## wurtzite aluminium nitride, As incorporated on the Al sublattice (As_Al), charge state -2, As relaxed off-center
PBEsol (partly with r²SCAN force constants) + T-matrix results
remark: not checked against measurements; the defect's scattering is probably a little low; a weak resonance can come from the cell's size; from a small supercell, whose images affect the defect strongly
resonant frequency of phonon–defect scattering: 2.6 THz

## zinc-blende Ge0.5Si0.5, N interstitial (N_i), ordered host, defect in charge state -1
PBEsol (partly with r²SCAN force constants) + T-matrix results
remark: not checked against measurements; from a small supercell, whose images affect the defect strongly; the real, disordered material conducts heat much less well
resonant frequency of phonon–defect scattering: 1.9 THz

## 3C-carborundum (space group F-43m), Pb incorporated on the Si sublattice (Pb_Si), charge state q = 0
r²SCAN + T-matrix results
remark: not checked against measurements
resonant frequency of phonon–defect scattering: 3.4 THz

## alpha-Al2O3 (space group R-3c), Co on Al's site, charge -1, 3 unpaired electrons
HSE06 (partly with r²SCAN force constants) + T-matrix results
remark: not checked against measurements; the defect's scattering is probably a little low; a weak resonance can come from the cell's size; leaves out scattering by the defect's spin or reorientation
resonant frequency of phonon–defect scattering: 5.3 THz

## diamond cubic Si (space group Fd-3m), vacancy on Si's site, charge +2
r²SCAN + T-matrix results
remark: not checked against measurements; the change in the bonds probably reaches beyond the atoms calculated; a lower structure may have been missed; this charge state may not be the stable one; rough, as an atom is too loosely held to be harmonic; sensitive to a small gap between the defect's levels
resonant frequency of phonon–defect scattering: 2.3 THz

## ZB indium monoarsenide, Fe incorporated on the In sublattice (Fe_In), charge q = 0, 2S = 5
HSE06 (partly with r²SCAN force constants) + T-matrix results
remark: not checked against measurements; leaves out scattering by the defect's spin or reorientation
resonant frequency of phonon–defect scattering: 2.5 THz

## germanium-I, Mg interstitial (Mg_i), charge state +2
HSE06 (partly with r²SCAN force constants) + T-matrix results
remark: not checked against measurements
resonant frequency of phonon–defect scattering: 4.6 THz

## beta-trisilicon tetranitride (space group P63/m), As interstitial (As_i), +2 charge state with 1 unpaired e⁻
HSE06 (partly with r²SCAN force constants) + T-matrix results
remark: not checked against measurements; the defect's scattering is probably a little low; a weak resonance can come from the cell's size; leaves out scattering by the defect's spin or reorientation; this method makes the pure crystal's conductivity far too high; rough, as an atom is too loosely held to be harmonic
resonant frequency of phonon–defect scattering: 1.7 THz

## carbon (C) (space group Fd-3m), Al at a substitutional site (Al_C), charge state -1
HSE06 (partly with r²SCAN force constants) + T-matrix results
remark: not checked against measurements
resonant frequency of phonon–defect scattering: 12 THz

## hexagonal gallium mononitride, B interstitial (B_i), charge state +3
HSE06 (partly with r²SCAN force constants) + T-matrix results
remark: not checked against measurements; the defect's scattering is probably a little low; a weak resonance can come from the cell's size; from a small supercell, whose images affect the defect strongly
resonant frequency of phonon–defect scattering: 2.2 THz

## c-boron monoarsenide, Ru incorporated on the B sublattice (Ru_B), charge state +1
HSE06 (partly with r²SCAN force constants) + T-matrix results
remark: not checked against measurements; from a small supercell, whose images affect the defect strongly
resonant frequency of phonon–defect scattering: 2.9 THz

## zinc-blende GaAs (space group F-43m), C on Ga's site, charge +1
PBEsol (partly with r²SCAN force constants) + T-matrix results
remark: not checked against measurements; the defect's scattering is probably a little low; a weak resonance can come from the cell's size
resonant frequency of phonon–defect scattering: 3.5 THz

## β-Ga2O3 (space group C2/m), vacancy on O's site, threefold (two octahedral Ga neighbors) O site, charge +2
r²SCAN + T-matrix results
remark: not checked against measurements; the defect's scattering is probably a little low; a weak resonance can come from the cell's size; a lower structure may have been missed; this charge state may not be the stable one
resonant frequency of phonon–defect scattering: 2.0 THz

## magnesium monoxide (MgO) (space group Fm-3m), Pt incorporated on the Mg sublattice (Pt_Mg), charge q = 0, 2S = 2
HSE06 (partly with r²SCAN force constants) + T-matrix results
remark: not checked against measurements; leaves out scattering by the defect's spin or reorientation
resonant frequency of phonon–defect scattering: 3.3 THz

## B3 aluminum monophosphide, Sn incorporated on the Al sublattice (Sn_Al), charge state +1
HSE06 (partly with r²SCAN force constants) + T-matrix results
remark: not checked against measurements; the defect's scattering is probably a little low; a weak resonance can come from the cell's size
resonant frequency of phonon–defect scattering: 2.6 THz

## zinc-blende aluminium arsenide (space group F-43m), B interstitial (B_i), charge state +1
PBEsol (partly with r²SCAN force constants) + T-matrix results
remark: not checked against measurements; the defect's scattering is probably a little low; a weak resonance can come from the cell's size; from a small supercell, whose images affect the defect strongly; rough, as a distortion around the defect is nearly unstable; rough, as it relaxed to another structure than r2SCAN's; that move may be an artifact of one k-point
resonant frequency of phonon–defect scattering: 1.1 THz